{"compound": "SiH2I2(a) → SiHI2(a) + H(a) on Si-terminated NbSi2(10-12) predosed to a coverage of 16.3 F atoms/nm²", "system": "1.53 nm² of surface per periodic cell", "method": "harmonic transition-state theory on optB88-vdW//rev-vdW-DF2", "remark": "the same calculation in rev-vdW-DF2 missed its lab check on clean surfaces' barriers; the layer has a lower arrangement that the search missed; the surface itself rearranges; the layer rearranges into a higher form than its reference, and a lower one may exist; may include a further rebuilding of the surface; only an estimate, as no saddle converged", "log10(reaction probability per collision from the gas) at 300 °C, site blocking by the layer ignored": -18.2}
{"compound": "the reaction HCOOH* → HCO* + OH* on Ru(0001) precovered with 2.0 CH2CHCHCH2 per nm²", "system": "1.02 nm² cell", "method": "harmonic transition-state theory on RPBE//rev-vdW-DF2", "remark": "any barrier to entering the layer is left out", "log10(reaction probability per collision from the gas) at 300 °C, site blocking by the layer ignored": -8.9}
{"compound": "bond-breaking step CH3CH2OH* → CH3CHOH* + hydrogen adatom on molybdenum (110) with a preadsorbed PF3 density of 3.6 nm⁻²", "system": "1.12 nm² of surface per periodic cell", "method": "harmonic transition-state theory on optB88-vdW//rev-vdW-DF2", "remark": "the same calculation in rev-vdW-DF2 missed its lab check on clean surfaces' barriers; any barrier to entering the layer is left out", "log10(reaction probability per collision from the gas) at 300 °C, site blocking by the layer ignored": 0.0}
{"compound": "bond-breaking step CH3CH(CH3)OH* → CH3CH(CH3)O* + hydrogen adatom on iridium (111) with a preadsorbed CH2CHCH2 density of 2.9 nm⁻²", "system": "1.03 nm² of surface per periodic cell", "method": "harmonic transition-state theory on rev-vdW-DF2", "remark": "this method missed its lab check on clean surfaces' barriers; any barrier to entering the layer is left out; may be too fast, as any rise to the separated fragments isn't counted", "log10(reaction probability per collision from the gas) at 300 °C, site blocking by the layer ignored": -2.8}
{"compound": "reaction RuCp2* → Ru(cyclo[CCHCHCHCH])(Cp)* + H* on Al-terminated RuAl(100) precovered with 16.1 H per nm²", "system": "1.61 nm² of surface per periodic cell", "method": "harmonic transition-state theory on RPBE//rev-vdW-DF2", "remark": "the barrier may be too high, as the path starts above the reactants' lowest state; the barrier may be too low, as DFT didn't follow the whole path; any barrier to entering the layer is left out; may be too fast, as any rise to the separated fragments isn't counted", "log10(reaction probability per collision from the gas) at 300 °C, site blocking by the layer ignored": -7.8}
{"compound": "dissociation of Ti(CH3)Cl3* into Ti(CH3)Cl2* and Cl* on the Si-terminated C54 TiSi2(111) surface precovered with 5.9 I atoms/nm²", "system": "1.36 nm² of surface per periodic cell", "method": "harmonic transition-state theory on RPBE//rev-vdW-DF2", "remark": "the layer has a lower arrangement that the search missed; any barrier to entering the layer is left out; may be too fast, as any rise to the separated fragments isn't counted", "log10(reaction probability per collision from the gas) at 300 °C, site blocking by the layer ignored": -15.0}
{"compound": "the reaction CH3CH(CH3)OH* → CH3CH(CH2)OH* + H* on Rh(111) precovered with 1.3 hfac per nm²", "system": "1.57 nm² cell, hfac: hexafluoroacetylacetonate", "method": "harmonic transition-state theory on r2SCAN+rVV10//rev-vdW-DF2", "remark": "the same calculation in rev-vdW-DF2 missed its lab check on clean surfaces' barriers; any barrier to entering the layer is left out; the slab's lower magnetic state isn't used; may be too fast, as any rise to the separated fragments isn't counted", "log10(reaction probability per collision from the gas) at 300 °C, site blocking by the layer ignored": 0.0}
{"compound": "TaSi2(10-12) surface reaction Si2Cl6* → SiCl2SiCl3* + Cl* (Si-terminated slab, 11.8 at./nm² of preadsorbed Si)", "system": "1.53 nm² of surface per periodic cell", "method": "harmonic transition-state theory on RPBE//rev-vdW-DF2", "remark": "may be too fast, as any rise to the separated fragments isn't counted", "log10 of the reaction probability per incident gas molecule at 300 °C": -19.0}
{"compound": "*Co(CH2CHCH2)(CO)3 → *Co(CO)3 + *CH2CHCH2 on CoSi(100) (Co/Si-terminated, Si precoverage 14.1 nm⁻²)", "system": "1.56 nm² of surface per periodic cell", "method": "harmonic transition-state theory on optB88-vdW//rev-vdW-DF2", "remark": "the same calculation in rev-vdW-DF2 missed its lab check on clean surfaces' barriers; the barrier may be far too high, as the path may not begin at the reactant's lowest pose; the surface itself rearranges; DFT didn't follow the whole path; may be too fast, as any rise to the separated fragments isn't counted", "log10 of the reaction probability per incident gas molecule at 300 °C": -5.1}
{"compound": "the reaction Si2H6* → SiH3SiH2* + H* on Si-terminated TiSi(210) (axes b < c < a)", "method": "harmonic transition-state theory on RPBE//rev-vdW-DF2", "remark": "the barrier may be far too high, as the path may not begin at the reactant's lowest pose; no saddle, as the path falls straight to the products", "log10 of the reaction probability per incident gas molecule at 300 °C": -1.0}
{"compound": "reaction SiH3CH3* → SiH2CH3* + H* on Si-terminated IrSi(011) (axes b < a < c) precovered with 4.4 PF3 per nm²", "system": "1.57 nm² of surface per periodic cell", "method": "harmonic transition-state theory on RPBE//rev-vdW-DF2", "remark": "any barrier to entering the layer is left out", "log10(reaction probability per collision from the gas) at 300 °C, site blocking by the layer ignored": -13.2}
{"compound": "the reaction Ni(CH2CHCH2)(Cp)* → Ni(CH2CHCH)(Cp)* + H* on Ni-terminated δ-Ni2Si(100) (axes b < a < c) precovered with 22.9 Ni per nm²", "system": "1.05 nm² cell", "method": "harmonic transition-state theory on optB88-vdW//rev-vdW-DF2", "remark": "the same calculation in rev-vdW-DF2 missed its lab check on clean surfaces' barriers; the barrier may be too high, as the path starts above the reactants' lowest state; the program warned about an electronic state; may be too fast, as any rise to the separated fragments isn't counted", "log10 of the reaction probability per incident gas molecule at 300 °C": 0.0}
{"compound": "the reaction SiH3N(CH3)2* → N(CH3)2* + SiH3* on Si-terminated tetragonal MoSi2(112) precovered with 3.6 (Cp) per nm²", "system": "1.65 nm² cell", "method": "harmonic transition-state theory on RPBE//rev-vdW-DF2", "remark": "the layer rearranges into a higher form than its reference, and a lower one may exist; the search may have missed a lower arrangement of the layer; may be too fast, as any rise to the separated fragments isn't counted", "log10(reaction probability per collision from the gas) at 300 °C, site blocking by the layer ignored": -31.9}
{"compound": "reaction AlH3(N(CH3)3)* → AlH3* + N(CH3)3* on Al-terminated γ-TiAl(110) precovered with 8.8 CH3 per nm²", "system": "1.37 nm² of surface per periodic cell", "method": "harmonic transition-state theory on optB88-vdW//rev-vdW-DF2", "remark": "the same calculation in rev-vdW-DF2 missed its lab check on clean surfaces' barriers; the surface itself rearranges; counts from the reactant's rearranged layer; the search may have missed a lower arrangement of the layer; may include a further rebuilding of the surface; the layer is metastable; only an estimate, as no saddle converged; may be too fast, as any rise to the separated fragments isn't counted", "log10(reaction probability per collision from the gas) at 300 °C, site blocking by the layer ignored": 0.0}
{"compound": "TaI5* → TaI4* + I* on Al-terminated Al3Ta(110) with 5.7 I nm⁻² preadsorbed", "system": "1.4 nm² of surface per periodic cell", "method": "harmonic transition-state theory on rev-vdW-DF2", "remark": "this method missed its lab check on clean surfaces' barriers; the layer rearranges into a higher form than its reference, and a lower one may exist; any barrier to entering the layer is left out; no saddle was found on the path; may be too fast, as any rise to the separated fragments isn't counted", "log10(reaction probability per collision from the gas) at 300 °C, site blocking by the layer ignored": -3.7}
{"compound": "SiH3N(CH3)2(a) → SiH2N(CH3)2(a) + H(a) on Si-terminated Mo3Si(110) predosed to a coverage of 17.7 Mo atoms/nm²", "system": "1.35 nm² of surface per periodic cell", "method": "harmonic transition-state theory on RPBE//rev-vdW-DF2", "remark": "the saddle is mainly another motion than the bond's breaking; may be too fast, as any rise to the separated fragments isn't counted", "log10 of the reaction probability per incident gas molecule at 300 °C": 0.0}
{"compound": "reaction Al(CH3)2Cl* → Al(CH3)Cl* + CH3* on Al/Ni-terminated NiAl(110) precovered with 3.0 (EtCp) per nm²", "system": "1.64 nm² of surface per periodic cell", "method": "harmonic transition-state theory on rev-vdW-DF2", "remark": "this method missed its lab check on clean surfaces' barriers; may be too fast, as any rise to the separated fragments isn't counted", "log10(reaction probability per collision from the gas) at 300 °C, site blocking by the layer ignored": -11.7}
{"compound": "reaction NiCp(NO)* → Ni(NO)* + (Cp)* on Ni/Si-terminated NiSi(111) precovered with 5.2 Cl per nm²", "system": "1.16 nm² of surface per periodic cell", "method": "harmonic transition-state theory on rev-vdW-DF2", "remark": "this method missed its lab check on clean surfaces' barriers; the saddle has no imaginary mode on a rigid slab; the surface itself rearranges; the layer rearranges into a higher form than its reference, and a lower one may exist; the search may have missed a lower arrangement of the layer; a lower path may have been missed; DFT didn't follow the whole path; may be too fast, as any rise to the separated fragments isn't counted", "log10(reaction probability per collision from the gas) at 300 °C, site blocking by the layer ignored": -8.2}
{"compound": "reaction SiH3N(CH3)2* → N(CH3)2* + SiH3* on Ru/Si-terminated CsCl-type RuSi(110) precovered with 7.2 Cl per nm²", "system": "0.97 nm² of surface per periodic cell", "method": "harmonic transition-state theory on RPBE//rev-vdW-DF2", "remark": "the barrier may be too high, as the path starts above the reactants' lowest state; the layer rearranges into a higher form than its reference, and a lower one may exist; only an estimate, as no saddle converged; may be too fast, as any rise to the separated fragments isn't counted", "log10(reaction probability per collision from the gas) at 300 °C, site blocking by the layer ignored": -41.4}